DFT results

PET-OMat-S (machine-learned potential) run on Cu4Rh3 [I4/mmm, no. 139], (110) surface, 9.4 Å slab finished: surface energy per unit area = 2.0 J/m2
hybrid DFT (HSE06) run on Sn2GaAu2 [Cmc21, no. 36], (010) surface, 13.0 Å slab (remark: doubtful: it includes the strain energy of another functional's geometry) finished: surface energy per unit area = 0.6 J/m2
PET-MAD-S 1.6 (machine-learned potential) run on ordered ZnSe0.2Te0.8 [Cm, no. 8], (010) surface, 4.2 Å slab finished: surface energy per unit area = 0.3 J/m2
PET-MAD-S 1.6 (machine-learned potential) run on Al2Mo [Cmcm, no. 63], (001) surface, 9.2 Å slab finished: surface energy per unit area = 2.3 J/m2
PET-OMat-S (machine-learned potential) run on AlYN2 [Pna21, no. 33], (010) surface, 10.5 Å slab finished: surface energy per unit area = 1.4 J/m2
DFT (PBEsol) run on AlLa2Si [Amm2, no. 38], (010) surface, 11.2 Å slab finished: surface energy per unit area = 1.2 J/m2
SG4 run on CoTa2 [I4/mcm, no. 140], (100) surface, 9.1 Å slab (remark: doubtful: it includes the strain energy of another functional's geometry) finished: surface energy per unit area = 3.3 J/m2
PET-OMAD-S (machine-learned potential) run on InIr2Nb2 [P4/mbm, no. 127], (100) surface, 11.5 Å slab finished: surface energy per unit area = 2.3 J/m2
vdW-DF run on Sn2In4Au3 [I-4m2, no. 119], (100) surface, 4.6 Å slab (remark: doubtful: it includes the strain energy of another functional's geometry) finished: surface energy per unit area = 0.5 J/m2
hybrid DFT (HSE06) run on Ir2MnTe6 [C2/m], (010) surface, 5.9 Å film (remark: doubtful: it includes the strain energy of another functional's geometry) finished: surface energy per unit area = 0.8 J/m2
hybrid DFT (HSE06) run on orthorhombic CuSrO2, (100) surface, 5.4 Å slab (remark: doubtful: it includes the strain energy of another functional's geometry) finished: surface energy per unit area = 1.1 J/m2
rev-vdW-DF2 run on B3N2P [I-4m2, no. 119], (100) surface, 4.2 Å slab (remark: doubtful: it includes the strain energy of another functional's geometry) finished: surface energy per unit area = 2.0 J/m2
DFT (r2SCAN) run on Sn2InAu8 [C2/m, no. 12], (100) surface, 7.4 Å slab (remark: doubtful: it includes the strain energy of another functional's geometry) finished: surface energy per unit area = 0.4 J/m2
hybrid DFT (HSE06) run on Cd2Mg2STe3 [Cm, no. 8], (010) surface, 8.9 Å slab finished: surface energy per unit area = 0.3 J/m2
hybrid DFT (HSE06) run on RuW2Se4 [P-1, no. 2], (100) surface, 13.1 Å slab finished: surface energy per unit area = 0.3 J/m2
MACE-MPA-0 (machine-learned potential) run on Ag4SiSe4 [Cm, no. 8], (010) surface, 4.4 Å slab finished: surface energy per unit area = 0.3 J/m2